First-principles data

Calculations on Y on Hf's site in monoclinic HfO2 (P21/c) (charge -1, no free-carrier scattering, 1e20 defects/cm³, axes a < b < c) with PBEsol (partly with r²SCAN force constants) + T-matrix and Boltzmann transport (remark: the same calculation in r2SCAN missed its lab check on dopants that give free carriers; the defect's scattering is probably a little low; the host's anharmonic force constants fit less well than usual) yield a κL along a at 300 K of 12.3 W/(m·K), a κL along b at 300 K of 14.1 W/(m·K) and a κph (⊥ ab, T = 300 K) of 10.6 W/(m·K). Calculations on RuO4* → RuO3* + O* on Ru(0001) already carrying 5.9 × 10¹⁴ NH/cm² (A = 1.02 nm²) with r²SCAN+rVV10//rev-vdW-DF2 (remark: the same calculation in rev-vdW-DF2 missed its lab check on clean surfaces' barriers; the top lies below the separated reactants or products) yield a transition-state energy referenced to the vapor-phase reactant of -4.77 eV. With BEEF-vdW on rev-vdW-DF2 geometries, we obtain for an ordered monolayer of the phosphonic acid C11H25O3P (R-PO(OH)2 → RPO3H* + ½ H2, R = undecyl) on pristine Co(0001) (3.81 molecules/nm², 1 per cell) (remark: this kind of calculation missed its lab check; such changes were mostly too negative) a work function shift relative to the uncoated surface of -1.35 eV. Calculations on the aqueous half-reaction [CrO2F4]²⁻ + 3 H⁺ + 3 e⁻ ⇌ [CrF4(OH)(H2O)]²⁻ with LC-ωPBE-D3(BJ)/SMD//B3LYP-D4 with no outer waters (remark: the same calculation in ωB97M-V/SMD missed its lab check; the method's mean absolute error on like measurements is 0.44 V) yield an E° vs SHE of 1.83 V. With ωB97M-V//ωB97X-D3(BJ), we obtain for the gas-phase dissociation ReO(OMe)⁻ → ReO⁻ + OCH3 (remark: not checked against measurements) a reaction energy for dissociation at 0 K of 4.62 eV. With RPBE//r²SCAN+rVV10, we obtain for a rearranged F-bearing amorphous SiO2 surface in which 2.8 O atoms per nm² have each been replaced by 2 F (cell area 1.45 nm²) (remark: one patch of a glass that a learned potential made) a surface-modification-induced change in vacuum level relative to the electrostatic potential at the slab center of 0.03 eV. With r²SCAN, we obtain for the V_O-V_O associate in monoclinic Ga2O3 (O site (3 × Ga, 1.84–1.94 Å), q = +2) (remark: the vacancy's electrons may be shared out unevenly) a Ga Bader charge (one atom, 1.3 Å from the defect center) of 1.06 e, a Ga Bader charge (one atom, 2.2 Å from the defect center) of 1.54 e, an O Bader charge averaged over 2 atoms located 2.4 Å from the center of the defect of -1.29 e, a Ga Bader charge (one atom, 2.6 Å from the defect center) of 1.94 e, an O Bader charge (one atom, 3.0 Å from the defect center) of -1.28 e and an O Bader charge (one atom, 3.3 Å from the defect center) of -1.29 e. With HSE06 (partly with r²SCAN force constants) + T-matrix and Boltzmann transport, we obtain for Mg_i in diamond cubic Si (charge state +2, free-carrier scattering neglected, defect concentration 1 × 10²⁰ cm⁻³, T = 300 K, RTA) (remark: the same calculation in r2SCAN missed its lab check on dopants that give free carriers) a frequency below which phonons contribute 50% of κL of 1.9 THz and a MFP below which phonons contribute 50% of the lattice thermal conductivity of 1300 nm. With r²SCAN, we obtain for a single Nb adatom on the Si-terminated (10-11) surface of C40-NbSi2 (outermost atoms shifted to the lowest-energy configuration found without enlarging the as-cut cell) (remark: not checked against measurements; its lowest form is Nb on Si's site plus Si adatom; uses lower magnetic states in which it wasn't relaxed; this form of the face wouldn't be stable in equilibrium) an effective formation energy at 300 °C relative to the stoichiometric bulk crystal of 1.06 eV. Calculations on GeH4/W(110), clean surface (coverage 0.88 per nm², reacted: split into GeH (on W) and 3 × H (on W), 3 Ge-H bonds opened) with r²SCAN+rVV10 yield a non-local van der Waals contribution to the adsorption energy of -0.35 eV. With RPBE on rescaled r²SCAN geometries, we obtain for an unsupported (0001) film with a thickness of 1.75 nm, made of MoP (#187) (11-layer slab, Mo-terminated on both sides) (remark: not checked against measurements) an excess energy with respect to bulk at 0 K with metallic molybdenum as the reference for surplus atoms of 0.303 eV per atom and a surface energy per nominal area at 0 K (excess atoms referenced to Mo metal) of 2.91 J/m². Calculations on F_i in Al3Sc (#221) (lowest-energy site, F referenced to gas-phase F2) with r²SCAN+rVV10 on rescaled r²SCAN geometries (remark: not checked against measurements) yield a dissolution energy neglecting zero-point vibrations of -2.16 eV and an E_sol incl. r2SCAN ZPE of -2.15 eV.